Computed values

HSE06 on r²SCAN geometries (VASP) predicts that interstitial Na at the intrinsic stacking fault on (111) in cubic carbon (C) (Fd3̄m) (charge q = +1, vs. its ground-state bulk site) (remark: not checked against measurements) has a site energy at 1.0 Å from the fault center with 6 C neighbors of -3.124 eV.